Computed values

orthorhombic BaCoMnGe2 (Fdd2), (010) face, 5.3-Å-thick slab | SevenNet-0 (machine-learned potential) | E_surf: 0.77 J/m^2
cubic V2WTi (Fm-3m), (110) face, 6.5-Å-thick slab | PBEsol | E_surf: 2.62 J/m^2
rhombohedral YLuAsBi (R3m), (11-20) face, 6.3-Å-thick slab | PET-OMAD-S (machine-learned potential) | E_surf: 1.08 J/m^2
rhombohedral RuIr (R-3m), (11-20) face, 5.4-Å-thick slab | revPBE (remark: doubtful: it includes the strain energy of another functional's geometry) | E_surf: 2.73 J/m^2
FeNiB2 (P21/m), (010) surface, 6.0 Å film | PBEsol (remark: doubtful) | E_surf: 3.29 J/m^2
monoclinic CoNbO4 (C2/m), (110) face, 3.6-Å-thick slab | PET-MAD-S 1.6 (machine-learned potential) | E_surf: 0.81 J/m^2
orthorhombic TiGeSi (Fdd2), (100) face, 4.9-Å-thick slab | PBEsol | E_surf: 1.41 J/m^2
hexagonal LiAuSn (P6_3/mmc), (11-20) face, 9.5-Å-thick slab | PBE | E_surf: 0.63 J/m^2
WMo2 (I4/mmm), (001) surface, 14.1 Å film | PBE (remark: doubtful: it includes the strain energy of another functional's geometry) | E_surf: 6.80 J/m^2
orthorhombic CrMn2Se3 (Immm), (100) face, 7.4-Å-thick slab | PET-OMat-S (machine-learned potential) | E_surf: 0.57 J/m^2
B2 RuAl (Pm-3m), (110) face, 4.2-Å-thick slab | PBEsol (remark: doubtful: it includes the strain energy of another functional's geometry) | E_surf: 2.65 J/m^2
delafossite CuInO2 (R-3m), (10-10) surface, 4.8 Å film | RPBE (remark: doubtful: it includes the strain energy of another functional's geometry) | E_surf: 1.11 J/m^2